First-principles data

* bare Ru(0001) surface versus a methylated amorphous SiO₂ surface used to model SiOCH, with 2.8 Si-CH₃ and 1.4 OH per nm², initial uptake of (2,4-dimethylpentadienyl)(ethylcyclopentadienyl)ruthenium after the inhibitor aniline (100 Pa; a layer with a one-molecule gap in each cell wherever it stays), precursor gas at 10 Pa: transition-state theory on optB88-vdW//r2SCAN+rVV10 (no better than guessing on published processes) (remark: r2SCAN+rVV10 missed its lab check on sticking probabilities; first steps on ideal surfaces, not a film's selectivity; one patch of a glass that a learned potential made; the limits are for a further step that takes 1 s or no time; the slab may have a lower form; this approach missed its lab check on selectivity; uptake on Ru(0001) may be too high; uptake on SiOCH is rough) lower limit of log10 of the uptake rate on Ru(0001) over that on SiOCH (150 °C) 7.4, upper limit of log10 of the uptake rate on Ru(0001) over that on SiOCH (150 °C) 8.9